First-principles data

We ran PBEsol on CaGa2 (P6_3/mmc) and found that its ρ_ph(300 K) in the ab plane is 19.88 uOhm cm, its c-axis electron-phonon resistivity at 300 K is 48.25 uOhm cm, its electron-phonon coupling parameter is 0.123 and its mean free path of electrons at 300 K is 24.36 nm.